Simulation summary

* WAl₂O₆ (P3̄1m, No. 162): r2SCAN+U rigidity modulus 186 GPa, Young modulus 453 GPa
* iron trialuminide (P4₂/mnm, No. 136): r2SCAN meta-GGA D_calc 3.73 g cm⁻³, energy relative to competing phases 19 meV atom⁻¹, atomisation energy per atom 4.07 eV atom⁻¹ [expt.: FeAl3 (C2/m): density 3.89 g/cm³]
* CrNbO4 (Pbcn): r2SCAN meta-GGA ΔHf -2.71 eV atom⁻¹
* Ti₃C₂N (Immm, No. 71): DFT (PBEsol) bulk elastic modulus 281 GPa
* Bi2OSe2 (P4/nmm), scheme: MBD-FI, parts: layers: HSE06+TS (on r2SCAN+rVV10's structures) HSE06+TS exfoliation energy 32.8 meV/Å²
* Gd2MoO6 (C2/c): r2SCAN meta-GGA (remark: the magnetic order is undecided) net magnetic moment μ 0.00 μB per atom
* ErPr₃O₆ (R3̄, No. 148): r2SCAN meta-GGA D_calc 6.76 g cm⁻³, energy relative to competing phases -6 meV atom⁻¹
* ZnTa₄B (P4/nbm, No. 125): r2SCAN meta-GGA D_calc 14.74 g cm⁻³, energy relative to competing phases 112 meV atom⁻¹, atomisation energy per atom 6.83 eV atom⁻¹, DOS(EF) 0.46 per eV per atom